Computed values

We ran r2SCAN+rVV10 on r2SCAN geometries on the recoil ejection of HfF from the surface of fluorinated monoclinic HfO2(-111), with 18.3 F per nm², then modified (O replaced by 2 F: 2.3 per nm²) (kick along the outward normal to the group HfF as a whole, which has 4 Hf-F and 1 Hf-O bonds to the surface and whose Hf lies 2.01 Å below the highest atom, 1.31 nm² cell at 0 K) (remark: not checked against measurements) and found that its frozen-fragment dissociation energy for loss of neutral HfF is 21.05 eV. We ran RPBE on r2SCAN geometries on the recoil ejection of Cl from the surface of pristine Ge(100) in the p(2×2) buckled-dimer reconstruction after an uptake of 6.3 Cl atoms nm⁻² (Cl knocked outward at 0° to the surface normal, no atom higher, 1 Cl-Ge bond to the substrate, 1.28 nm² supercell at 0 K) (remark: the same calculation in r2SCAN missed its lab check on differences between elements' cohesive energies) and found that its energy cost of removing a neutral chlorine atom with all atomic positions fixed is 3.24 eV. When the recoil ejection of SiO3 from the surface of β-Si₃N₄(101̄0) surface, modified from bare by replacing 2 N with 3 O (6.0 nm⁻²) (kick along the outward normal to the entire SiO₃ group with the ligands it shares with neighbours, 1 Si–O and 3 O–Si surface bonds, Si 2.42 Å beneath the top atom, cell area 1.32 nm², 0 K) is calculated with RPBE on r2SCAN geometries (remark: not checked against measurements), the frozen-fragment dissociation energy for loss of neutral SiO₃ is 18.00 eV. We ran PBEsol on r2SCAN geometries on the recoil ejection of Ge from the surface of clean Si₀.₅Ge₀.₅(100) with the p(2×2) buckled-dimer reconstruction (Ge knocked outward at 0° to the surface normal, starting 0.05 Å below the highest atom, 3 Ge-Si bonds to the substrate, 1.22 nm² supercell at 0 K) (remark: not checked against measurements) and found that its energy cost of removing a neutral germanium atom with all atomic positions fixed is 5.92 eV. We ran PBEsol on r2SCAN geometries on the recoil ejection of F from the surface of rearranged form of fluorinated wurtzite ZnO(10-10), with F (outward normal impulse on an outermost fluorine atom bound to the surface via 2 zinc neighbors, 1.34 nm² simulation cell at 0 K) (remark: not checked against measurements) and found that its energy cost of removing a neutral fluorine atom with all atomic positions fixed is 5.54 eV. When the recoil ejection of Cl from the surface of rearranged form of amorphous SiO2 with OH, then modified (OH replaced by Cl: 0.7 per nm²) (kick along the outward normal to the Cl atom, which has 1 Cl-Si bond to the surface and lies 0.81 Å below the highest atom, 1.45 nm² cell at 0 K) is calculated with PBEsol on r2SCAN geometries (remark: not checked against measurements; a learned potential made the glass), the energy cost of removing a neutral chlorine atom with all atomic positions fixed is 5.27 eV. When the recoil ejection of Si2HF3 from the surface of hydrogen-terminated silicon (111) surface (one H per topmost atom) after uptake of 2.6 HF per square nanometer (entire Si₂HF₃ fragment knocked perpendicularly away from the surface, initially held by 2 Si–Si bonds with its Si atom 2.96 Å lower than the highest atom, lateral cell area 1.15 nm², 0 K) is calculated with HSE06 on r2SCAN geometries (remark: the same calculation in r2SCAN missed its lab check on differences between elements' cohesive energies), the frozen-fragment dissociation energy for loss of neutral Si₂HF₃ is 4.91 eV. When the recoil ejection of O from the surface of initially bare Al(110), then modified (added O: 6.7 per nm²) (kick along the outward normal to the O atom, which has 2 O-Al bonds to the surface and is outermost, 0.90 nm² cell at 0 K) is calculated with PBEsol on r2SCAN geometries (remark: the same calculation in r2SCAN missed its lab check on differences between elements' cohesive energies), the energy cost of removing a neutral oxygen atom with all atomic positions fixed is 8.89 eV. We ran r²SCAN on the recoil ejection of AlF2 from the surface of fluorinated α-Al₂O₃(0001) with 5.1 singly coordinated and 5.1 bridging F per nm² (whole-group outward normal kick of AlF₂ (shared ligands counted), surface bonds 2 Al-O + 2 F-Al, Al depth 1.61 Å below the highest atom, 1.37 nm² cell at 0 K) (remark: not checked against measurements) and found that its frozen-fragment dissociation energy for loss of neutral AlF₂ is 10.96 eV. When the recoil ejection of O from the surface of initially adsorbate-free Cu(111) slab with O added at an areal density of 1.5 nm⁻² (outward normal impulse on an outermost oxygen atom bound to the surface via 3 copper neighbors, 0.66 nm² simulation cell at 0 K) is calculated with r²SCAN (remark: this method missed its lab check on differences between elements' cohesive energies), the energy cost of removing a neutral oxygen atom with all atomic positions fixed is 4.70 eV. We ran RPBE on r2SCAN geometries on the recoil ejection of N from the surface of self-supported h-BN sheet one atomic layer thick (θ = 25° from the outward normal, φ random over open azimuths, highest atom N with 3 N-B surface bonds, 4.06 nm² cell, T = 0 K) (remark: not checked against measurements) and found that its energy cost of removing a neutral nitrogen atom with all atomic positions fixed is 12.57 eV. When the recoil ejection of F from the surface of initially bare cubic TaN(100), then modified (N replaced by 3 F: 1.3 per nm²) (F knocked outward at 0° to the surface normal, no atom higher, 1 F-Ta bond to the substrate, 0.77 nm² supercell at 0 K) is calculated with RPBE on r2SCAN geometries (remark: not checked against measurements), the energy cost of removing a neutral fluorine atom with all atomic positions fixed is 5.75 eV. When the recoil ejection of MoO from the surface of Mo(110), with half a layer of O in threefold hollows (2×1), then modified (added F: 7.2 per nm²) (kick along the outward normal to the group MoO as a whole with ligands that it shared with its neighbours, which has 10 Mo-Mo, 1 Mo-F, 1 Mo-O and 2 O-Mo bonds to the surface and whose Mo lies 1.42 Å below the highest atom, 1.12 nm² cell at 0 K) is calculated with PBEsol on r2SCAN geometries (remark: the same calculation in r2SCAN missed its lab check on differences between elements' cohesive energies), the frozen-fragment dissociation energy for loss of neutral MoO is 12.07 eV. We ran HSE06 on r2SCAN geometries on the recoil ejection of Zn from the surface of reconstructed a-InGaZnO₄ surface with OH, where Cl has displaced OH at 3.4 per square nanometre (Zn launched straight out along the surface normal, 3×Zn-O + 1×Zn-Cl bonds, 1.79 Å under the highest atom, A = 1.16 nm², T = 0 K) (remark: not checked against measurements; a learned potential made the glass) and found that its energy cost of removing a neutral zinc atom with all atomic positions fixed is 7.79 eV. When the recoil ejection of H from the surface of hydroxylated β-Ga2O3(010), with 5.8 terminal OH and 5.8 bridging OH per nm² (H knocked outward at 0° to the surface normal, no atom higher, 1 H-O bond to the substrate, 1.37 nm² supercell at 0 K) is calculated with r²SCAN (remark: not checked against measurements), the energy cost of removing a neutral hydrogen atom with all atomic positions fixed is 5.37 eV.